Simulation summary

Hf3Se4 (P63/m) by r2SCAN → permittivity at 633 nm (ε1) 0.46, permittivity at 633 nm (ε2) 5.7
Y₃GeTe₂ (#71) by r2SCAN+rVV10 → permittivity at 633 nm (ε1) 8.3, permittivity at 633 nm (ε2) 9.0
La₂Al₂I (#194) by r2SCAN+rVV10 → permittivity at 633 nm (ε1) -0.13, permittivity at 633 nm (ε2) 14
RhGaGe (#216) by r2SCAN → permittivity at 633 nm (ε1) -4.6, permittivity at 633 nm (ε2) 8.7
La₂Au₄Sn₃Ge (#115) by r2SCAN → permittivity at 633 nm (ε1) -1.4, permittivity at 633 nm (ε2) 22
Ta3Nb (Fm-3m) by r2SCAN → permittivity at 633 nm (ε1) -3.4, permittivity at 633 nm (ε2) 7.8
BaAsN (#12) by r2SCAN+rVV10 → permittivity at 633 nm (ε1) -0.20, permittivity at 633 nm (ε2) 6.9
Ta₄Ru₅In (#123) by r2SCAN → permittivity at 633 nm (ε1) 15, permittivity at 633 nm (ε2) 19
Ni₂PdZn₃ (#123) by r2SCAN → permittivity at 633 nm (ε1) -7.3, permittivity at 633 nm (ε2) 14
thallium nickelate (#62) by r2SCAN+U → permittivity at 633 nm (ε1) 2.9, permittivity at 633 nm (ε2) 5.1
MgPd2Al5 (Immm) by r2SCAN → permittivity at 633 nm (ε1) -7.0, permittivity at 633 nm (ε2) 19
Sr₃Ag₂Sn₄ (#12) by r2SCAN → permittivity at 633 nm (ε1) 7.0, permittivity at 633 nm (ε2) 14
Co₂NiGe (#139) by r2SCAN → permittivity at 633 nm (ε1) -4.1, permittivity at 633 nm (ε2) 22
Ni₉Ga₂Te (#123) by r2SCAN → permittivity at 633 nm (ε1) -13, permittivity at 633 nm (ε2) 27
Ti₄WIr (#164) by r2SCAN → permittivity at 633 nm (ε1) -0.13, permittivity at 633 nm (ε2) 30
ScCu₄ZnGa₂ (#166) by r2SCAN → permittivity at 633 nm (ε1) -6.8, permittivity at 633 nm (ε2) 12
NbRuB (P-62m) by r2SCAN → permittivity at 633 nm (ε1) 15, permittivity at 633 nm (ε2) 31
Ba2PtSn (P21/m) by r2SCAN → permittivity at 633 nm (ε1) 3.2, permittivity at 633 nm (ε2) 11
GdCo₂B₂ (#139) by r2SCAN → permittivity at 633 nm (ε1) 2.9, permittivity at 633 nm (ε2) 17
Mn₄Co₃Pt (#47) by r2SCAN → permittivity at 633 nm (ε1) 9.0, permittivity at 633 nm (ε2) 15
NiCu₂Au₄ (#139) by r2SCAN → permittivity at 633 nm (ε1) -7.8, permittivity at 633 nm (ε2) 19
MgRuSi (#129) by r2SCAN → permittivity at 633 nm (ε1) 1.1, permittivity at 633 nm (ε2) 18
ErPtGe (#62) by r2SCAN → permittivity at 633 nm (ε1) 3.1, permittivity at 633 nm (ε2) 14
cubic perovskite CsEuF₃ by r2SCAN → permittivity at 633 nm (ε1) 3.3, permittivity at 633 nm (ε2) 1.4
V₂PtGe (#123) by r2SCAN → permittivity at 633 nm (ε1) 2.0, permittivity at 633 nm (ε2) 20
Y₂Rh₄Pt₂B (#139) by r2SCAN → permittivity at 633 nm (ε1) 9.4, permittivity at 633 nm (ε2) 22
Sc2Rh5GaB2 (P4/mbm) by r2SCAN → permittivity at 633 nm (ε1) 5.9, permittivity at 633 nm (ε2) 20
YPtGa₄ (#63) by r2SCAN → permittivity at 633 nm (ε1) -3.2, permittivity at 633 nm (ε2) 28
SrMg₂GeSi (#107) by r2SCAN → permittivity at 633 nm (ε1) 9.1, permittivity at 633 nm (ε2) 18
Ca₂LaZn₂ (#127) by r2SCAN → permittivity at 633 nm (ε1) -9.0, permittivity at 633 nm (ε2) 15
CuZnSe2 (P3m1) by r2SCAN → permittivity at 633 nm (ε1) 1.0, permittivity at 633 nm (ε2) 0.91
Ti₂CrRu (#123) by r2SCAN → permittivity at 633 nm (ε1) 12, permittivity at 633 nm (ε2) 30